| Formula | Space group | Case | Method | Remark | E_surf [J m-2] |
|---|---|---|---|---|---|
| (10-10) rhombohedral Au6MgBa2Si surface | R-3m | thickness t = 7.8 Å | DFT (LDA) | doubtful: it includes the strain energy of another functional's geometry | 0.97 |
| (10-11) rhombohedral Mo5Ta2 surface | R-3m | thickness t = 7.6 Å | DFT-PBEsol | - | 3.57 |
| CdTe | Pnma | (110) surface, 7.9 Å film | DFT (r2SCAN) | - | 0.25 |
| YZrAs | I4/mmm | (100) surface, 6.1 Å film | DFT-PBEsol | - | 1.56 |